[r2SCAN] LiPdCu2 (P4/mmm): calculated band gap = 0.00 eV